Computed values

r2SCAN on r2SCAN+rVV10 geometries gives an F atom (in C2F3O2; bonded to C; one of 3 alike) of the adsorbed product of the step OH* + CF3COOH → O2CCF3* + H2O on (111) facet of In<sub>2</sub>O<sub>3</sub> in the bixbyite structure, hydroxylated to 3.4 bridging OH per nm² (θ = 0.56 nm⁻²) (remark: the product may have lower forms) an atoms-in-molecules (AIM) charge on F in the ground state of -0.67 e, a Bader charge on F in the core-hole state, including the charge of the hole of 0.07 e, a number of electrons gained by the adsorbate on core-hole formation from Bader analysis, which overestimates the charge transfer of 0.11 and a max–min spread in initial-state F 1s chemical shifts among like atoms of 0.10 eV.

r2SCAN on r2SCAN+rVV10 geometries gives an F atom (bonded to Si of the surface; F-surface Si 1.61 Å; one of 2 alike) of reacted ClF3 (split into Cl (on Si) and 3 × F (on Si)) on Si<sub>0.5</sub>Ge<sub>0.5</sub>(100) with Si–OH and Ge–H on every dimer, alternating sides along the dimer row (θ = 0.82 nm⁻²) (remark: one random arrangement of the alloy; other products may be lower) an atoms-in-molecules (AIM) charge on F in the ground state of -0.85 e, a Bader charge on F in the core-hole state, including the charge of the hole of -0.07 e, a number of electrons gained by the adsorbate on core-hole formation from Bader analysis, which overestimates the charge transfer of 0.21 and a max–min spread in initial-state F 1s chemical shifts among like atoms of 0.23 eV.

r2SCAN on r2SCAN+rVV10 geometries gives an F atom (bonded to In of the surface) of the adsorbed product of the step WF6 → WF5* + F* on clean (110)-oriented InAs surface (θ = 0.64 nm⁻²) (remark: the product may have lower forms) an atoms-in-molecules (AIM) charge on F in the ground state of -0.74 e, a Bader charge on F in the core-hole state, including the charge of the hole of 0.00 e and a number of electrons gained by the adsorbate on core-hole formation from Bader analysis, which overestimates the charge transfer of 0.18.

r²SCAN gives the boron-fluorine pair (B<sub>Be</sub>–F<sub>O</sub>) in alpha-BeO (charge -2, atom: F with 3 Be at 1.54 to 1.73 Å, part of the defect) a QTAIM atomic charge of F in the ground state of -0.95 e.